Simulation summary

* N vacancy near the interface of Si3N4 on polar GaN surfaces, 3.7 Å into amorphous Si3N4 from interface 1 (Ga face, (0001), of GaN), site bonded to 3 Si: TASK (remark: one site in one model; the defect moves or rebonds away from this site; includes a wider rearrangement of the stack; not converged with the cell's size; the same calculation in HSE06 missed its lab check) effective correlation energy U (charge 0) -0.36 eV